DFT results

Compound & Symmetry & System & Method & Remark & E$_f$ [eV per atom] & lab value \\
\hline
C$_3$NZr$_4$ & Pm$\bar{3}$m, No. 221 & - & r2SCAN & - & -1.34 & - \\
NaSbP2 & Fd-3m & - & LDA & - & 0.96 & - \\
ordered MgS$_{0.5}$Se$_{0.5}$ & P3m1, No. 156 & - & r2SCAN & - & -1.55 & - \\
TiTaO4 & P-4m2 & - & r2SCAN & - & -3.00 & - \\
InLu$_3$N$_4$ & C2/c, No. 15 & - & PBE & doubtful: it includes the strain energy of another functional's geometry & -1.30 & - \\
MgZnSn2O6 & R3 & - & SevenNet-0 (machine-learned potential) & - & -1.84 & - \\
Pb3SnTi2O9 & Cmmm & - & PBEsol & - & -2.09 & - \\
COZr$_2$ & R$\bar{3}$m, No. 166 & - & PBE & - & -1.83 & - \\
GeNi$_6$Si$_2$ & P$\bar{6}$2m, No. 189 & - & LAK & doubtful: it includes the strain energy of another functional's geometry & -0.31 & - \\
Pb3CdSn2Se6 & Cmmm & - & MS2 & doubtful: it includes the strain energy of another functional's geometry & -0.47 & - \\
GeSi4C5 & R3m & - & LAK & doubtful: it includes the strain energy of another functional's geometry & -0.15 & - \\
Cd$_2$Na$_6$Zn & C2/m, No. 12 & - & PET-MAD-S 1.6 (machine-learned potential) & - & -0.02 & - \\
CsRbZrF6 & P-3m1 & P-3m1 order with 0% unlike pairs & PBEsol & - & -3.43 & - \\
MnV & Pm$\bar{3}$m, No. 221 & - & PBE & doubtful: it includes the strain energy of another functional's geometry & -0.30 & - \\
NbTi$_3$ & Pm$\bar{3}$m, No. 221 & - & MS2 & doubtful: it includes the strain energy of another functional's geometry & 0.09 & - \\
Cr2Ga & I4/mmm & - & PBEsol & - & -0.06 & - \\
SnPbTe2 & Pmn21 & - & LDA & doubtful: it includes the strain energy of another functional's geometry & -0.29 & - \\
ordered InSb$_{0.5}$As$_{0.5}$ & P3m1, No. 156 & - & PET-OMat-S (machine-learned potential) & - & -0.15 & - \\
CuSb$_2$Sn & Fm$\bar{3}$m, No. 225 & - & MS2 & doubtful: it includes the strain energy of another functional's geometry & 0.31 & - \\
Al$_2$CoCu & Fm$\bar{3}$m, No. 225 & - & PET-OMat-S (machine-learned potential) & - & -0.37 & - \\
K$_2$OS$_3$Y$_2$ & Pm, No. 6 & - & PBE & doubtful: it includes the strain energy of another functional's geometry & -2.08 & - \\
Al$_4$As$_3$In$_3$Sb$_4$ & R3m, No. 160 & - & PBEsol & doubtful: it includes the strain energy of another functional's geometry & -0.15 & - \\
MgO & Pm-3n & - & r2SCAN & - & -2.77 & MgO (Fm-3m): formation enthalpy = -603 kJ/mol (from combustion enthalpy of the element) \\
ordered Sn$_{0.5}$Ge$_{0.5}$ & Imm2, No. 44 & - & LDA & doubtful: it includes the strain energy of another functional's geometry & 0.07 & - \\
CdHg3S3Te & Pmm2 & - & PBE & doubtful: it includes the strain energy of another functional's geometry & -0.08 & - \\
Hf$_2$O$_8$VW & Cmmm, No. 65 & - & optB88-vdW & doubtful: it includes the strain energy of another functional's geometry & -3.08 & - \\
Al$_2$AsSrZn & P3m1, No. 156 & - & r2SCAN & - & -0.38 & - \\
AsHg$_2$Na$_4$Sb & Amm2, No. 38 & - & PBE & - & -0.25 & - \\
GeI$_3$Tl & P2$_1$/m, No. 11 & - & PBE & - & -0.57 & - \\
Ta$_3$W$_4$ & C2/m, No. 12 & - & MACE-MPA-0 (machine-learned potential) & - & -0.08 & - \\
AlN$_6$Sc$_5$ & P31m, No. 157 & - & r2SCAN & doubtful: it includes the strain energy of another functional's geometry & -1.95 & - \\
Al$_2$LuO$_6$Y & I$\bar{4}$2m, No. 121 & - & PBE & - & -3.25 & - \\